Within r2SCAN+D3(BJ), a neutral phosphorus antisite on the gallium site (P_Ga) (site 5 of 8) in Ga8P3As5 (space group R3m) (relative to the pure elements, supercell of 48 atoms) is found to have an E_form of 3.06 eV.
A neutral lanthanum vacancy defect (Vac_La) (next to 2 Ge and 1 In) in InLa4Ge (space group P2_1/m) (relative to the pure elements, supercell of 24 atoms) was studied in PET-OMat-S (machine-learned potential), where its E_form equals 0.69 eV.
A neutral gallium vacancy defect (Vac_Ga) in Ga2Ru2LaB (space group P4/mmm) (relative to the pure elements, supercell of 24 atoms) was studied in HSE06 (remark: doubtful: it includes the strain energy of another functional's geometry), where its E_form equals 3.10 eV.
Within r2SCAN+rVV10, a neutral selenium vacancy defect (Vac_Se) (site 6 of 7) in Pt2Ti2Se7Te (space group Pm) (relative to the pure elements, supercell of 24 atoms) is found to have an E_form of 1.96 eV.
A neutral carbon antisite on the nitrogen site (C_N) (site 1 of 3) in WTa4C2N3 (space group Cm) (relative to the pure elements, supercell of 30 atoms) was studied in PBEsol, where its E_form equals 2.19 eV.
A neutral rhodium vacancy defect (Vac_Rh) in Rh2Ir3 (space group I4/mmm) (Rh-rich case, periodic cell with 25 atoms) was studied in PBEsol, where its E_form equals 2.21 eV.
A neutral Co vacancy (next to 12 Co) in IrCo7 (space group Fm-3m) (32-atom cell, Ir-rich) was studied in PBEsol, where its E_form equals 1.96 eV.
A neutral Li-on-Ag antisite in LiAgCl2 (space group I-42d) (32-atom cell, from the pure elements) was studied in HSE06 (remark: doubtful: it includes the strain energy of another functional's geometry), where its E_form equals -2.69 eV.
A neutral calcium antisite on the yttrium site (Ca_Y) in Pt4YCa3 (space group I4/mmm) (relative to the pure elements, supercell of 32 atoms) was studied in PBEsol (remark: doubtful), where its E_form equals 0.95 eV.
Within PBEsol+D3(BJ), a neutral copper vacancy defect (Vac_Cu) in chalcopyrite copper gallium ditelluride (space group I-42d) (relative to the pure elements, supercell of 32 atoms) (remark: doubtful: it includes the strain energy of another functional's geometry) is found to have an E_form of 0.00 eV.
A neutral tungsten antisite on the selenium site (W_Se) (next to 2 Ta and 1 W) in WTaSe4 (space group Pmma) (relative to the pure elements, supercell of 24 atoms) was studied in r2SCAN+rVV10, where its E_form equals 4.73 eV.
A neutral hafnium vacancy defect (Vac_Hf) in TaHf2Ge6 (space group C222) (relative to the pure elements, supercell of 36 atoms) was studied in r2SCAN+SOC (remark: doubtful: it includes the strain energy of another functional's geometry), where its E_form equals 3.65 eV.